{"formula": "MoReTe4", "sg": "P-6m2", "case": "pressure: 4.5 GPa", "xc": "PBE+D3(BJ)", "relative volume variation [%]": -8.655}
{"formula": "ordered Sc0.5In0.5N", "sg": "R-3m", "case": "pressure: 6 GPa", "xc": "GGA-PBE", "relative volume variation [%]": -3.080}